1. La3Lu5Ni8 in #221: r2SCAN mass density 9.49 g cm⁻³, energy relative to competing phases 108 meV per atom, atomisation energy per atom 4.70 eV per atom, Fermi-level density of states 0.71 per eV per atom
2. FeSb2 in #58: r2SCAN formation energy 0.07 eV per atom; vs lab value: formation enthalpy -15.1 kJ/mol (298 K)
3. BeWN2 in #194: r2SCAN net magnetization 0.00 Bohr magnetons per atom
4. BaScCu8 in #160, compare: mixture: PBEsol against the same mixture PBEsol decomposition energy ΔE_decomp (compound minus competing-phase mixture) 105 meV per atom
5. CuInSe2 containing 10^18 Mg atoms/cm³, grown at 450 °C, anion richness 1 (0 = anion-poor, 1 = anion-rich) and copper share 0.75: VASP (PBEsol) base-10 logarithm of the hole concentration per cm³ 20.81, log10 of the compensating charge density in e/cm³ 19.29, μ − μ_sat -0.419 eV
6. C49 TiSi2: PBE net magnetization 0.00 Bohr magnetons per atom
7. Ca2H3Br in #194: r2SCAN formation energy -1.09 eV per atom
8. GdOCl in #166: r²SCAN+rVV10 energy cost of exfoliation per unit area (ΔE_exf) 13.0 meV/Å², exfoliation energy excluding the vdW contribution 1.6 meV/Å²
9. (0001) NaNb2Se4 surface in #164: r2SCAN electron work function 5.56 eV
10. (1 1 0) AuBe2 surface in #227: PBE surface energy γ 1.59 J/m2
11. BP, doped with 10^19 cm⁻³ Be, grown at 1100 °C with anion share 0.5: VASP (PBEsol with hybrid band edges) base-10 logarithm of the hole concentration per cm³ 18.76, log₁₀ of the solute saturation concentration in cm⁻³ 18.90, μ − μ_sat 0.0536 eV
12. BaThIr7 in #166: PBE mass density 16.78 g cm⁻³, energy relative to competing phases 18 meV per atom, atomisation energy per atom 6.91 eV per atom, Fermi-level density of states 0.89 per eV per atom
13. (0001) Rb3Au3Sb2 surface in #166: r²SCAN+rVV10 electron affinity χ from a semilocal functional 1.65 eV, semilocal ionization energy 2.92 eV
14. Nd2MgTiO6 in #14: HSE06 (remark: 4f levels left out) computed electronic band gap 5.04 eV
15. (1 0 2) RhIrO3 surface in #14: r2SCAN electron work function 5.54 eV
16. Rb2SeF6 in #225: r²SCAN+rVV10 formation energy -2.42 eV per atom
17. hydrogen in palladium with a vacancy concentration of 8 ppm at 125 °C: PBE with harmonic transition-state theory and trapping base-10 logarithm of the permeability coefficient in mol/(m s Pa^½) -7.894
18. (3 1 1) β-NiH surface, no spin: r²SCAN+rVV10 surface energy γ 1.88 J/m2
19. GaInPSb on InAs (ε = −1.2%) with cation-first stacking: PBEsol magnitude of the barrier strain 0.454 %
20. CaFeO3 in #74, neutral O vacancy (VO), O-rich: r2SCAN energy of formation 1.74 eV
21. IrB2 in #139: r²SCAN+rVV10 net magnetization 0.00 Bohr magnetons per atom
22. Tl2Sb4O9 in #143: r²SCAN+rVV10 mass density 6.31 g cm⁻³, energy relative to competing phases 43 meV per atom, atomisation energy per atom 4.16 eV per atom
23. CdS on GaAs at +2.5% strain, anion first, with Ga–Te pairs: PBEsol magnitude of the barrier strain 0.386 %
24. (1 1 0) cubic antiperovskite Ba3SnO surface: r²SCAN+rVV10 surface energy γ 0.65 J/m2